Calculated properties

DFT (r2SCAN) gives ordered Cd0.625Hg0.375S in P3m1, No. 156 (under biaxial strain of -3% in the (0001) plane) a frequency of the lowest Γ-point optical mode (negative values denote imaginary frequencies) of 14.72 cm^-1.